First-principles data

According to DFT-LDA, TiNb3C2N2 in R3m has an electronic density of states near the Fermi level (within about 0.4 eV) of 0.333 states/eV per atom. At the DD-r2SCANH level, a neutral Ni-on-Mn antisite in Ac2MnNiO6 in C2/m (40-atom cell) shows a calculated largest Eg near the Fermi energy of 1.163 eV, a calculated E_gap (HOMO-LUMO) of 1.163 eV, a net spin magnetisation per cell of 17 Bohr magnetons and a largest atomic spin magnetic moment of 2.866 Bohr magnetons. According to HSE06 hybrid DFT, an atomically thin sheet of CaOBr has an ionization energy of 8.28 eV. At the r2SCAN meta-GGA level, a (010) slab of MoNiB2 in P21/m, no. 11 (film 9.1 angstroms in thickness) shows an electronic density of states near the Fermi level (within about 0.2 eV) of 0.344 states/eV per atom. At the HSE12s level, Al substituting for Zn in KZnSb in P-6m2 (1 in 8) shows a calculated largest Eg near the Fermi energy of 0.795 eV and a calculated E_gap (HOMO-LUMO) of 0.000 eV. According to DFT-LDA, SrCaMgAsSb in Cmc21, no. 36 (remark: doubtful: it includes the strain energy of another functional's geometry) has a formation energy from the elements of -1.10 eV atom⁻¹. At the BEEF-vdW level, tetra-auricupride (AuCu) shows an electronic density of states near the Fermi level (within about 0.4 eV) of 0.272 states/eV per atom. At the DFT (PBEsol) level, a (010) slab of BaIn2Ga in Amm2, no. 38 (film 5.0 angstroms in thickness) shows an electronic density of states near the Fermi level (within about 0.2 eV) of 0.597 states/eV per atom. At the DFT (PBEsol) level, the (101) surface of U2Cu4As5 in I4/mmm (7.8 Å film) shows a magnetic moment of 0.29 Bohr magnetons per atom. According to DFT (PBEsol), an atomically thin sheet of MnPt3O8 has a CBM depth below vacuum of 6.07 eV. According to PET-OMAD-S (machine-learned potential), the (11-20) surface of In2Ga2PSb3 in R-3m (9.9 Å film) has a surface energy γ of 0.57 J/m^2. At the PET-OMAD-S (machine-learned potential) level, La2Pt2In in P4/mbm, no. 127 shows a formation energy from the elements of -1.05 eV atom⁻¹. At the PET-OMAD-S (machine-learned potential) level, a neutral Au vacancy (10-fold site) in Sr2Au6Ge3 in P31m (33-atom cell, from the pure elements) (remark: doubtful: a label or description may not fit the structure that was computed) shows a ΔEf of 0.76 eV. At the r2SCAN meta-GGA level, a (100)-cut slab of Ta8Pd (~10 Å thick) shows an electronic density of states near the Fermi level (within about 0.2 eV) of 0.965 states/eV per atom. At the HSE06 hybrid DFT level, Gd2ZrO5 in Cmcm, no. 63 shows a largest atomic spin magnetic moment of 6.910 Bohr magnetons. According to r2SCAN meta-GGA, Ti3TaC2N2 in R-3m, no. 166 has a cell volume per atom of 10.1 Å³/atom. At the HSE06 hybrid DFT level, the (001) surface of Sr2Ga3 in Cmcm (4.3 Å film) (remark: doubtful) shows a work function of 2.59 eV. According to r2SCAN+rVV10, NbCoSi in Pnma, no. 62 has an electronic density of states near the Fermi level (within about 0.4 eV) of 0.452 states/eV per atom. At the BEEF-vdW level, a (110) slab of HfPdCu in I4mm, no. 107 (film 7.1 angstroms in thickness) (remark: doubtful: it includes the strain energy of another functional's geometry) shows a surface energy γ of 1.62 J/m^2. According to r2SCAN+rVV10, the In_Sn defect (site 1 of 2) in TiSn2PtSe8 in P3m1, no. 156 (1 of 6 replaced) has a lattice constant a of 3.741 angstrom, a c-axis length of 23.50 angstrom, an avg. dopant–NN distance (6 neighbors) of 2.722 angstrom and a relative change in volume per atom of -1.670 %. At the MACE-MPA-0 (machine-learned potential) level, RuAl2 in I4/mmm, no. 139 shows a formation energy from the elements of -0.69 eV atom⁻¹. At the r2SCAN+rVV10 level, PdGeS2Se in C2/m, no. 12 shows a lattice constant a of 14.32 angstrom, a b-axis length of 3.502 angstrom and a c-axis length of 9.361 angstrom. According to DFT (PBEsol), TiFeH in Pmma, no. 51 has a bulk modulus B0 of 202 GPa. At the MACE-MPA-0 (machine-learned potential) level, Co5Pt2 in C2/m, no. 12 shows a lowest optical-branch frequency at the BZ center (negative for an imaginary mode) of 96.52 cm-1. According to HISS, the neutral B_i defect in Y8GeAs4S3 in R-3m, no. 166 (supercell of 32 atoms) has an electronic density of states near the Fermi level (within about 0.4 eV) of 0.188 states/eV per atom. At the DFT (PBEsol) level, Cr3Si-type trimolybdenum silicide shows an electronic density of states near the Fermi level (within about 0.4 eV) of 0.449 states/eV per atom. At the r2SCAN+SOC level, the (110) surface of MgZr2Pt in P4mm (4.7 Å film) shows a work function of 3.68 eV. According to HSE06 hybrid DFT, BaSrCuAsO in Pm, no. 6 has a mass density of 5.484 g/cm3, an average nearest-neighbor distance of 2.346 angstrom, a lattice constant a of 6.834 angstrom, a b-axis length of 4.129 angstrom, a c-axis length of 8.562 angstrom and a β (conventional cell) of 108.0 °. At the r2SCAN+D3(BJ) level, an atomically thin sheet of V2S in P4/nmm, no. 129 (1L) shows an electronic density of states near the Fermi level (within about 0.2 eV) of 0.780 states/eV per atom. According to r2SCAN+rVV10+SOC, the Ta_Mo defect in TiWMo2Co12 in P-6m2, no. 187 (1 of 6 replaced) has an energy of substitution of -0.87 eV. At the SOGGA level, Nb12Mo3W in I4/mmm, no. 139 shows an electronic density of states near the Fermi level (within about 0.4 eV) of 1.082 states/eV per atom and an energy relative to the composition-weighted average of Nb3Mo and Nb3W in their P4/mmm forms of -0.339 meV atom⁻¹. According to PET-OMAD-S (machine-learned potential), Sr4CaS5 in I4/mmm has a formation energy from the elements of -2.20 eV atom⁻¹.